Ga₄BSb₅ in No. 160 by DFT-r2SCAN => energy of formation -0.02 eV per atom
VNICl₃ in No. 2 by DFT (LDA) => energy of formation -0.93 eV per atom
Ca₃HgF₈ in No. 221 by PET-MAD-S 1.6 (machine-learned potential) => energy of formation -3.61 eV per atom
BiRhCl₆ in No. 5 by r2SCAN+D3(BJ) => energy of formation -1.03 eV per atom
TaRhCoMn in I-4m2 by optB88-vdW (remark: doubtful: it includes the strain energy of another functional's geometry) => energy of formation -0.23 eV per atom
SrAuSi₂P₃ in No. 11 by SevenNet-0 (machine-learned potential) => energy of formation -0.48 eV per atom
Na₂TaBiO₆ in No. 225 by MS1 => energy of formation -1.85 eV per atom
Sr₃PN in No. 8 by DFT (LDA) (remark: doubtful: it includes the strain energy of another functional's geometry) => energy of formation -0.84 eV per atom